{"compound": "amorphous Al2O3 with 7.2 OH per nm²", "system": "F atom (bonded to Al of the surface) of intact adsorbed SF4, coverage 0.90 per nm²", "method": "PBEsol ΔSCF on r2SCAN+rVV10 geometries", "remark": "not checked against measurements; one small patch, and a learned potential made the glass; the surface is metastable, as it has a lower form; partly dissociated, with a bond stretched by over 18%; at best metastable, as a reacted form is lower", "F 1s core-electron binding energy shift (ΔCEBE) from F attached to S by a bond of 1.66 Å in gaseous SF4 [eV]": -2.22}
{"compound": "H-capped Si(111) with H bonded 1:1 to the top-layer Si atoms", "system": "F atom (in F2N; bonded to N; one of 2 alike) of reacted NF3 (split into F2N (on Si) and F (on Si)), adsorbate coverage of 0.87 per nm²", "method": "r2SCAN ΔSCF on r2SCAN+rVV10 geometries", "remark": "not checked against measurements; other products may be lower; less sure, as electrons probably drifted into a level that the hole pulls down", "F 1s CLS vs. N-bonded F in gas-phase NF3 [eV]": -4.30, "final-state contribution to the F 1s core-level shift relative to F bonded to N in gas-phase NF3 [eV]": -2.61}